First-principles data

r2SCAN-D4/SMD//B3LYP-D4 predicts that the HF$_{2}$⁻-induced splitting of the Ti–O bond in a water-solvated titanium silicate cluster (Ti(OSiH$_{3}$)$_{2}$(OH)-OSiH$_{3}$) (3 further explicit waters, etchant at 1 mol/L, a path on which the metal first binds the new group) (remark: this method missed its lab check; no saddle was found, so a constrained structure stands in for it; includes the metal's uptake of water; the metal may hold too few waters; forms with a further bridge, which can be much lower, were left out) has a relative Gibbs energy of TS4 (Ti-O bond breaking, 25 °C, separated reactants set to zero) of -9.1 kJ mol⁻¹.
r2SCAN-D4/SMD//B3LYP-D4 predicts that Si–N bond cleavage in the silicon nitride cluster model Si(NH$_{2}$)F$_{2}$-N(SiH$_{3}$)$_{2}$ by F⁻ with NH$_{4}$⁺ in aqueous solution (3 further explicit waters, etchant at 1 mol/L, its parts already together, associative path) (remark: this method missed its lab check) has a Gibbs free energy of the fourth transition state (H transfer) relative to the separated reactants at 25 °C of -35.2 kJ mol⁻¹, a ΔG(INT4) vs. separated reactants (adduct, 25 °C) of -29.0 kJ mol⁻¹, a ΔG(TS5, Si-N breaking) at 25 °C relative to separated reactants of -18.7 kJ mol⁻¹ and a Gibbs free energy of the product complex relative to the separated reactants at 25 °C of -77.6 kJ mol⁻¹.